Simulation summary

Within PBEsol ΔSCF on r2SCAN+rVV10 geometries, a surface Si atom (bonded to F and 3 O; 1.9 Å below the surface's top heavy atom; one of 4 alike) of α-cristobalite SiO₂(101) surface with 4.9 F atoms per nm² (remark: its lab check passed, but had no case like this) is found to have a binding energy Eb of the silicon 2p3/2 level with respect to the vacuum level on a scale anchored to one measured peak of 109.77 eV and a Si 2p3/2 chemical shift referenced to the substrate's own Si 2p3/2 line of 0.26 eV. The etch step (*N)2(*NH)GeF + HF(g) → (*N)2GeF2···*NH2 (HF adding across the Ge-N back bond (to *NH); Ge in place of the reacting Si atom) on NH₂/NH-terminated β-Si₃N₄(0001) (6.0 NH₂/nm², 6.0 NH/nm²) (A_cell = 1.50 nm²) was studied in r2SCAN+rVV10 (remark: this method missed its lab check on barriers; a higher saddle may lie on the way), where its barrier height ΔE‡ above the adsorbed pre-reaction complex equals 0.98 eV, its E(TS) − E(separated reactants) equals 0.19 eV and its reverse barrier height equals 0.42 eV. NbAu₂ intermetallic [P6/mmm] ((10-10) single crystal, transport along [0001], fully diffuse surface scattering (p = 0)) was studied in PBEsol + a Boltzmann size-effect model (remark: not checked against measurements; its bulk resistivity comes from a calculation that missed its lab check; the phonons aren't converged; the lattice has imaginary phonons at 295 K in one or more functionals), where its 295 K resistivity of a 5 nm-thick film equals 12.3 μΩ-cm, its 295 K resistivity of a 10 nm-thick film equals 11.2 μΩ-cm and its 295 K resistivity of a 20 nm-thick film equals 10.4 μΩ-cm. Within ωB97M-V//ωB97X-D3(BJ), the gas-phase dissociation GeCl2(PMe3)⁻ → GeCl(PMe3)⁻ + Cl (remark: not checked against measurements) is found to have a ΔE_diss(0 K) of 4.11 eV. the reaction Mo(N(CH3)2)2(NH2)* → Mo(HN(CH3)2)(N(CH3)2)(NH)* on Mo/N-terminated β-Mo2N(001) was studied in rev-vdW-DF2 (remark: this method puts whole depositions too far uphill), where its reaction energy E_rxn, non-interacting separate adsorbates equals 0.15 eV. A Zn atom (bonded to 5 O; to 4 O without the defect; 3.77 Å from the defect) at an O vacancy (charge 0; the missing O was bonded to 2 In and 2 Zn; nearest metals Zn at 1.6 Å, In at 1.7 Å, In at 2.4 Å, Zn at 2.4 Å and Zn at 3.7 Å) in amorphous oxide with a metal composition of In:Ga:Zn = 2:1:3 was studied in r²SCAN (remark: not checked against measurements; a learned potential made the glass; with the core hole its sign may differ), where its initial-state chemical shift of the Zn 1s binding energy from its mean in the defect-free film equals -0.41 eV and its change in the atom's initial-state Zn 1s binding energy on introducing the defect equals -0.11 eV. Hf on Al's site in α-Al2O3 [R-3c] (net spin 1 μB at charge 0 and 0 μB at charge -1) was studied in DD-r2SCAN (remark: a lower electronic state was found; such values missed their lab check), where its Franck–Condon shift dFC in charge state 0, from the geometry of charge state -1 equals 2.56 eV and its Franck–Condon shift dFC in charge state -1, from the geometry of charge state 0 equals 2.19 eV. A Cl atom (bonded to Si, and to Mo of the surface) of intact adsorbed SiMe3Cl on 0.5 ML O(3-fold hollow)/Mo(110)-(2×1) (θ = 0.89 nm⁻²) was studied in PBEsol ΔSCF on r2SCAN+rVV10 geometries (remark: its lab check passed, but had no case like this; at best metastable, as a reacted form is lower), where its Cl 2p3/2 core-level binding energy relative to EF (calibrated against one experimental peak) equals 199.67 eV.